DFT results

When the reaction Hf(cyclo[CCHCHCHCH])(CH3)2(Cp)* → Hf(CH3)2(Cp)* + cyclo[CCHCHCHCH]* on Hf/N-terminated HfN(100) is calculated with rev-vdW-DF2 (remark: this method missed its lab check; a much lower path may exist), the forward barrier E_a,fwd, referenced to the adsorbed reactant is 2.39 eV.
We ran RPBE//rev-vdW-DF2 on the decomposition of HF* to F* and H* on the (100) surface of RuAl, Al-terminated and precovered with 14.9 F per nm² (1.07 nm² cell) (remark: the surface itself rearranges; the layer rearranges into a higher form than its reference, and a lower one may exist) and found that its forward barrier E_a,fwd, referenced to the adsorbed reactant is 1.25 eV, its reverse reaction barrier with respect to separately adsorbed products is 1.55 eV and its transition-state energy relative to the gas-phase reactant is 1.07 eV.
We ran RPBE//rev-vdW-DF2 on the reaction Co(CH3N(CH3)CH2CHN(CH3)CH3)* → Co* + CH3N(CH3)CH2CHN(CH3)CH3* on Co/Si-terminated CoSi2(110) and found that its forward barrier E_a,fwd, referenced to the adsorbed reactant is 0.04 eV.
We ran rev-vdW-DF2 on the CH2CH(CH2)NC(CH2)NC(CH2)CH2* → CH2C(CH2)NC(CH2)N* + CH2CHCH2* step on the Ni/Si-terminated NiSi(010) slab (bulk axes ordered b < a < c) (remark: this method missed its lab check) and found that its forward barrier E_a,fwd, referenced to the adsorbed reactant is 0.96 eV.
We ran RPBE//rev-vdW-DF2 on the reaction SiBr2Cl* → SiBrCl* + Br* on Si-terminated HfSi(210) (axes b < c < a) and found that its forward barrier E_a,fwd, referenced to the adsorbed reactant is 0.06 eV.
When the reaction acac* → CH3C(CH)O* + CH3CO* on Al-terminated NiAl(100) (acac: acetylacetonate) is calculated with optB88-vdW//rev-vdW-DF2 (remark: the same calculation in rev-vdW-DF2 missed its lab check; the barrier may be too low, as DFT didn't follow the whole path), the forward barrier E_a,fwd, referenced to the adsorbed reactant is 0.43 eV.
We ran RPBE//rev-vdW-DF2 on the surface reaction HCOOH_ads → HCOO_ads + H_ads on Ru(0001) with 5.9 × 10¹⁴ cm⁻² of preadsorbed CO (1.02 nm² cell) (remark: the reactant is unbound in this method, so this means little) and found that its forward barrier E_a,fwd, referenced to the adsorbed reactant is 0.14 eV.
We ran rev-vdW-DF2 on CH2CHCH2(ad) → CH2CHCH(ad) + H(ad) on Al/Rh-terminated RhAl(110) precovered with AlCl at 5.9 × 10¹⁴ cm⁻² (1.01 nm² cell) (remark: this method missed its lab check on clean surfaces' barriers; an adsorbed state may be short-lived; a lower path, on which other bonds change too, may exist; only an estimate, as no saddle converged) and found that its forward barrier E_a,fwd, referenced to the adsorbed reactant is 1.56 eV and its reverse reaction barrier with respect to separately adsorbed products is 0.56 eV.
We ran optB88-vdW//rev-vdW-DF2 on CH3CH(CH3)OH* → CH3CH(CH2)OH* + H* on EtCp-precovered Mo(110) (2.3 EtCp/nm²) (1.75 nm² cell) (remark: the same calculation in rev-vdW-DF2 missed its lab check on clean surfaces' barriers) and found that its forward barrier E_a,fwd, referenced to the adsorbed reactant is 1.10 eV and its transition-state energy relative to the gas-phase reactant is 0.34 eV.
When cleavage of chlorine from surface-bound MoCl2, with MoCl and Cl both staying adsorbed, on Mo5Si3(110) terminated by silicon is calculated with rev-vdW-DF2 (remark: this method missed its lab check; the barrier may be too low, as DFT didn't follow the whole path), the forward barrier E_a,fwd, referenced to the adsorbed reactant is 1.24 eV.
When the reaction Zr(CH3CH(CH2)CH3)Br3* → Zr(CH3C(CH2)CH3)Br3* + H* on Al-terminated D023-ZrAl3(110) is calculated with RPBE//rev-vdW-DF2 (remark: the barrier may be too low, as DFT didn't follow the whole path), the forward barrier E_a,fwd, referenced to the adsorbed reactant is 0.53 eV.
We ran RPBE//rev-vdW-DF2 on the reaction SiH2I2* → SiHI2* + H* on Si-terminated NbSi2(10-12) precovered with 16.3 F per nm² (1.53 nm² cell) (remark: the surface itself rearranges; it may split as it lands; the layer has a lower arrangement that the search missed; the layer rearranges into a higher form than its reference, and a lower one may exist; may include a further rebuilding of the surface; only an estimate, as no saddle converged; the reactant is unbound in this method, so this means little) and found that its forward barrier E_a,fwd, referenced to the adsorbed reactant is 2.64 eV.